DFT results

- inward diffusion of N at the Al-terminated RuAl(100) surface, the most weakly bound atom of an adsorbed layer of 5.6 N atoms/nm² (4 per cell), with the others left on the surface, from its most stable site on the surface to that up to 2.15 Å deep: r2SCAN+rVV10 + harmonic transition-state theory on rescaled rev-vdW-DF2 geometries and vibrations (remark: not checked against measurements; the saddle leads to a state with another adatom moved) common logarithm of the first-order rate constant (s⁻¹) at 200 °C -6.9, common logarithm of the first-order rate constant (s⁻¹) at 300 °C -3.4, common logarithm of the first-order rate constant (s⁻¹) at 400 °C -1.0